monoclinic HfO2, Sn_Hf–N_i
functional: HSE06
remark: N_i(-3) can rearrange into a lower defect; the host may rearrange around N_i(-3); N_i can rearrange into a lower defect
association energy (isolated defects minus complex) for Sn_Hf^{0} + N_i^{3-} ⇌ (Sn_Hf-N_i)^{3-}: 0.17 eV